Calculated properties

Task: estimate the r2SCAN on HSE06 geometries result for a W_Ga center in gallium arsenide (charge +1, spin 1, about Td symmetry, nucleus: As with 4 Ga at 2.45 to 2.46 Å, 4.72 Å from the atom with the most spin, mean of 12 alike).
Answer: eQV_zz/h at the ⁷⁵As nucleus -3.90 MHz and net spin within the atom's Voronoi cell 0.005 electrons